DFT results

AgInGa4S4Se4 (space group #111), +1.5% shear deformation between [110] and [001] / r²SCAN+D4 / calculated minimum direct energy gap: 1.140 eV
calcium sulfate (space group #63) / DSH / calculated minimum direct energy gap: 10.20 eV